First-principles data

- Ti3O3N2 (C2/c): HSE06 hybrid DFT enthalpy of formation -2.40 eV/atom
- GaVO4 (P-1): r2SCAN+U enthalpy of formation -2.27 eV/atom